First-principles data

At the r²SCAN+rVV10 level, chalcopyrite BeGeAs2 shows a mass per unit volume of 4.90 g/cm³, an energy above the convex hull of competing phases of -66 meV per atom and an energy of cohesion of 3.76 eV per atom.
At the r²SCAN+rVV10 level, orthorhombic SrZrSe3 in Pnma, orthorhombic shows a mass per unit volume of 5.36 g/cm³, an energy above the convex hull of competing phases of 0 meV per atom and an energy of cohesion of 5.10 eV per atom.